First-principles data

- a-InGaZnO4 cooled at a rate of 270 × 10¹² K/s, O atom (neighbours Ga at 1.83 Å (which has 4 O), Ga at 1.93 Å (5 O), Zn at 1.95 Å (4 O)), defect-free, melt-quenched sample 4: LAK ΔSCF on r²SCAN geometries (remark: not checked against measurements; a learned potential made the glass) XPS chemical shift ΔEb of the O 1s level relative to its mean in the defect-free film 0.52 eV